First-principles data

## MoTeS on WTeSe
r²SCAN+rVV10 results
E_bind: 17.8 meV Å⁻²
interlayer separation: 3.41 Å
interfacial dipole: 0.113 eV

## bilayer with CdI2 on top of PbI2
r²SCAN+rVV10 results
E_bind: 8.55 meV Å⁻²
interlayer separation: 3.82 Å
interfacial dipole: -0.00872 eV

## bilayer with Mo0.75W0.25Te2 on top of ZrSeS
r²SCAN+rVV10 results
remark: unreliable, as it has next to no gap
E_bind: 15.5 meV Å⁻²
interlayer separation: 3.58 Å
interfacial dipole: -0.185 eV

## bilayer with BiTeBr on top of CdPSe3
r²SCAN+rVV10 results
E_bind: 10.6 meV Å⁻²
interlayer separation: 3.49 Å
interfacial dipole: 0.0143 eV

## bilayer with PtTe2 on top of In2Se3-oct
r²SCAN+rVV10 results
remark: unreliable, as it has next to no gap
E_bind: 15.0 meV Å⁻²
interlayer separation: 3.53 Å
interfacial dipole: -0.409 eV

## bilayer with InOCl on top of PtSe2
r²SCAN+rVV10 results
E_bind: 10.3 meV Å⁻²
interlayer separation: 3.41 Å
interfacial dipole: -0.0302 eV

## bilayer with Bi2Te2S on top of In2Se3-down
r²SCAN+rVV10 results
E_bind: 13.1 meV Å⁻²
interlayer separation: 3.55 Å
interfacial dipole: -0.0264 eV

## bilayer with LaOBr on top of antimonene
r²SCAN+rVV10 results
E_bind: 9.96 meV Å⁻²
interlayer separation: 3.73 Å
interfacial dipole: -0.102 eV

## PtSeTe on ZrNCl
r²SCAN+rVV10 results
E_bind: 12.5 meV Å⁻²
interlayer separation: 3.66 Å
interfacial dipole: 0.0852 eV

## bilayer with CdCl2 on top of MgAl2Se4
r²SCAN+rVV10 results
E_bind: 9.96 meV Å⁻²
interlayer separation: 3.48 Å
interfacial dipole: -0.0326 eV

## bilayer with PtO2 on top of WSe2
r²SCAN+rVV10 results
E_bind: 18.1 meV Å⁻²
interlayer separation: 3.09 Å
interfacial dipole: 0.226 eV

## bilayer with PtTeSe on top of MoTeSe
r²SCAN+rVV10 results
E_bind: 16.4 meV Å⁻²
interlayer separation: 3.43 Å
interfacial dipole: 0.0905 eV

## bilayer with SnSe2 on top of InSe
r²SCAN+rVV10 results
E_bind: 11.9 meV Å⁻²
interlayer separation: 3.52 Å
interfacial dipole: 0.0231 eV

## bilayer with SiH on top of SbI3
r²SCAN+rVV10 results
E_bind: 7.11 meV Å⁻²
interlayer separation: 2.90 Å
interfacial dipole: 0.0108 eV

## bilayer with MgAl2S4 on top of SnSb2Te4
r²SCAN+rVV10 results
E_bind: 12.9 meV Å⁻²
interlayer separation: 3.61 Å
interfacial dipole: -0.0929 eV

## bilayer with SnSe on top of GaS
r²SCAN+rVV10 results
E_bind: 16.6 meV Å⁻²
interlayer separation: 3.37 Å
interfacial dipole: 0.0574 eV

## bilayer with BN on top of GeS
r²SCAN+rVV10 results
E_bind: 16.0 meV Å⁻²
interlayer separation: 3.39 Å
interfacial dipole: -0.248 eV

## bilayer with PtSTe on top of MoO3
r²SCAN+rVV10 results
remark: unreliable, as it has next to no gap
E_bind: 16.3 meV Å⁻²
interlayer separation: 3.12 Å
interfacial dipole: -2.17 eV

## bilayer with Mo0.25W0.75Te2 on top of GaSe
r²SCAN+rVV10 results
E_bind: 14.5 meV Å⁻²
interlayer separation: 3.78 Å
interfacial dipole: -0.0303 eV

## bilayer with CaFI on top of PtSe2
r²SCAN+rVV10 results
E_bind: 11.3 meV Å⁻²
interlayer separation: 3.67 Å
interfacial dipole: -0.138 eV

## bilayer with CaI2 on top of HfS3
r²SCAN+rVV10 results
E_bind: 11.3 meV Å⁻²
interlayer separation: 3.59 Å
interfacial dipole: -0.0266 eV

## MoTe2 on SnS2
r²SCAN+rVV10 results
remark: unreliable, as it has next to no gap
E_bind: 14.6 meV Å⁻²
interlayer separation: 3.65 Å
interfacial dipole: -0.0524 eV

## bilayer with Mo0.75W0.25S2 on top of BiTeBr
r²SCAN+rVV10 results
E_bind: 12.8 meV Å⁻²
interlayer separation: 3.38 Å
interfacial dipole: 0.0315 eV

## bilayer with ZrSe3 on top of In2Se3-tet
r²SCAN+rVV10 results
E_bind: 14.0 meV Å⁻²
interlayer separation: 3.52 Å
interfacial dipole: -0.00410 eV